Computed values

Compound	Symmetry	System	Functional	Remark	Result
Pd3Ag	I4/mmm	(100) surface plane, film thickness 7.8 Å	DFT-LDA	doubtful: it includes the strain energy of another functional's geometry	specific surface energy 1.9 J/m^2
HfTiZrNbO8	P2	-	r²SCAN	doubtful: it includes the strain energy of another functional's geometry	ΔH_mix relative to Hf2ZrNbO8 (C222) and Ti2ZrNbO8 (C222) -4.218 meV/atom